First-principles data

r2SCAN+rVV10 predicts that Bi3Ca2 (Immm, No. 71) has a plasma energy of 4.94 eV, an RMS Fermi velocity of 7.94 ×10⁵ m/s, a resistivity–mean free path product (ρλ) of 19.0 ×10⁻¹⁶ Ω m², a lowest plasma frequency ωp of 1.36 eV, a maximum plasma energy ħω_p of 7.60 eV and a ρ × λ (best axis) of 8.64 ×10⁻¹⁶ Ω m².

DFT (r2SCAN) gives Mo5Cr11 (Pm) a saturation magnetisation μ_0M_s of 0.006 T and a spin polarisation at the Fermi level of 0.0 %.

DFT (r2SCAN) predicts that Ga3Mg5 (I4/mcm, No. 140) has a density of states at the Fermi energy of 0.33 per eV per atom.

DFT (r2SCAN) gives In2PdHf6 (P-62m, No. 189) a lightness in the CIE L*a*b* color space of 77, an a* value of -2, a CIELAB b* of 1 and a C*ab of 2.

DFT (r2SCAN) predicts that MoNiPt2 (I4/mmm) has a Mo 4d orbital occupancy per atom of 5.2, a centroid of the occupied Mo 4d PDOS (EF = 0) of -3.30 eV, a Ni 3d orbital occupancy per atom of 8.8, a centroid of the occupied Ni 3d PDOS (EF = 0) of -1.77 eV, a Pt 5d orbital occupancy per atom of 8.8 and a centroid of the occupied Pt 5d PDOS (EF = 0) of -4.38 eV.

r2SCAN+U+rVV10 gives WNaKBr6 (P-31c, No. 163) a Br quadrupolar coupling magnitude of 214 MHz and a highest Br NQR frequency of 108 MHz.

r2SCAN+U shifted to the HSE06 gap gives TiNbO4 (P-1) a computed absorption threshold measured from the band-gap energy of 0.16 eV, an energy at which direct absorption first reaches 10 per micrometre of 2.35 eV, a direct absorption coefficient at 589 nm of 1.1 per μm and a photovoltaic efficiency limit of a 0.5 μm film from direct optical transitions of 19.7 %.

DFT (r2SCAN) gives YPd2GaSi (P4/nmm) an Y 4d orbital occupancy per atom of 2.0, a centroid of the occupied Y 4d PDOS (EF = 0) of -2.44 eV, a Pd 4d orbital occupancy per atom of 9.2, a centroid of the occupied Pd 4d PDOS (EF = 0) of -3.90 eV, a Ga 4s orbital occupancy per atom of 1.1 and a centroid of the occupied Ga 4s PDOS (EF = 0) of -6.69 eV.

DFT (r2SCAN) predicts that GaInCr4N2 (P-6m2, No. 187) has an average volume per atom of 13 Å^3/atom.

DFT (r2SCAN) predicts that TaTi2BiO8 (C2/m, No. 12) has an energy spacing of the two uppermost valence bands of 0.79 eV.

DFT (r2SCAN) gives GaPt2 (Fm-3m, No. 225) an elastic stiffness constant C11 of 274 GPa, an elastic stiffness constant C12 of 151 GPa and an elastic stiffness constant C44 of 44.2 GPa.

r2SCAN+rVV10 gives FrAuNpSe3 (Cmcm) an Au–Se nearest-neighbor distance of 2.56 angstrom, a Np–Se nearest-neighbor distance of 2.85 angstrom and a Fr–Se nearest-neighbor distance of 3.67 angstrom.

DFT (r2SCAN) gives AlInHf4N2 (P-6m2, No. 187) a computed SOC-corrected band gap of 0.00 eV.

hybrid DFT (HSE06) predicts that C18H18AuN6NaO2S6 (P-1, No. 2) has a computed smallest direct gap of 2.25 eV, a computed SOC-corrected band gap of 2.28 eV and a computed smallest same-k valence-to-conduction gap with SOC of 2.28 eV.

r2SCAN shifted to the HSE06 gap predicts that Yb2LiCl5 (C2/c, No. 15) has an index of refraction for 589 nm light polarized perpendicular to the bc-plane of 1.85, an index of refraction along b at a wavelength of 589 nm of 1.86 and a nc(589 nm) of 1.87.

DFT (r2SCAN) predicts that ZnPd3Sc2 (P-3m1, No. 164) has a reflectance at 450 nm of 30 %, a reflectance at 550 nm of 38 %, a reflectance at 633 nm of 55 % and a reflectance at 650 nm of 60 %.

DFT (r2SCAN) predicts that Ga2Zr3 (P4/mbm, No. 127) has an elastic stiffness constant C11 of 216 GPa, an elastic stiffness constant C12 of 61.4 GPa, an elastic stiffness constant C13 of 85.3 GPa, an elastic stiffness constant C33 of 155 GPa, an elastic stiffness constant C44 of 90.1 GPa and an elastic stiffness constant C66 of 73.4 GPa.

DFT (r2SCAN) predicts that CuNdS2 (P21/c, No. 14) (remark: 4f levels left out) has a ∂Eg/∂p of 3.9 meV/GPa, a computed band gap volume deformation potential of -0.31 eV, a computed aV (lowest direct gap) of -0.31 eV and a B of 79.8 GPa.

DFT (r2SCAN) predicts that Hf2Mo4Ga3C3 (C2/c) has a Mo–C nearest-neighbor distance of 2.10 angstrom, a Hf–C nearest-neighbor distance of 2.26 angstrom and a Mo–Ga nearest-neighbor distance of 2.75 angstrom.

DFT (r2SCAN) predicts that ZnMgO2 (R-3m, No. 166) has a mh (∥ ab) of 2.0 m_0 and a c-axis hole mass mh,c of 2.6 m_0.

DFT (r2SCAN) predicts that Hf2Ti4In2N (I4/mmm) has a compression modulus of 123 GPa.

DFT (r2SCAN) predicts that SnAu6AgBa2 (C2/m, No. 12) has a reflectance at 450 nm of 55 %, a reflectance at 550 nm of 61 %, a reflectance at 633 nm of 63 % and a reflectance at 650 nm of 63 %.

DFT (r2SCAN) predicts that NiCoLa2Ge4 (Amm2, No. 38) has a shear modulus of 56.6 GPa, a Young's modulus of elasticity of 142 GPa, a Poisson ratio of 0.26, a D_calc of 7.35 g/cm^3, a B of 96.4 GPa and a universal anisotropy index A^U of 0.12.

r2SCAN+U predicts that NbMnLaSrO6 (Pc, No. 7) has an average volume of strontium atoms by Bader partitioning of 16.0 Å3, an average volume of lanthanum atoms by Bader partitioning of 18.1 Å3, an average volume of manganese atoms by Bader partitioning of 9.6 Å3, an average volume of niobium atoms by Bader partitioning of 8.8 Å3 and an average volume of oxygen atoms by Bader partitioning of 13.4 Å3.